Q: What does r2SCAN+rVV10 give for the etch step *TiF2 + HCl(g) → *TiF2-Cl + H (on 1 F) (HCl splitting its H-Cl bond) on fluorinated anatase TiO2(101), with 5.2 terminal F and 5.2 bridging F per nm² (1.16 nm² cell) (remark: not checked against measurements)?
A: The ΔE‡ relative to the adsorbed reactants is 1.00 eV, the E_TS (relative to separated reactants) is 0.78 eV and the effective barrier (largest energy rise from an earlier to a later state along the pathway) is 1.00 eV.

Task: estimate the r2SCAN+rVV10//rev-vdW-DF2 result for the reaction Al(CH3)2(Cp)* → Al(CH3)(Cp)* + CH3* on Al/Sc-terminated Al3Sc(111) (remark: this method puts whole depositions too far uphill).
Answer: energy of reaction with all species adsorbed separately -0.09 eV

Q: What does r2SCAN+rVV10 give for the band of the Si-H stretch of SiH bonded to Si (one mode per cell) at the reacting site after the step SiH2CH3* → SiH* + CH4(g) (at two bonded surface atoms (Si-SiH2CH3 and Si-H)) on (110)-oriented silicon with hydrogen surface termination outside the reaction site (1.3 nm² cell) (remark: the product may have lower forms)?
A: The ω_harm is 2021 cm-1, the anharmonicity-corrected wavenumber (Morse model) is 1942 cm-1 and the harmonic wavenumber after deuteration (H → D) is 1453 cm-1.

Q: What does r2SCAN+rVV10 give for 4H-SiC(0001), with one OH on each top Si atom, after replacing 3.1 OH per nm² by F (0.98 nm² cell) (remark: from a provisional projection; on the hexagonally stacked one of this polytype's two terraces; the starting surface has a lower form)?
A: The avg. ICOHP (Si–C back bonds, intact), before modification, surface Si binding 1 added F is -7.24 eV and the ICOHP_avg,after of retained Si–C back bonds for surface Si coordinated by 1 added F is -7.37 eV.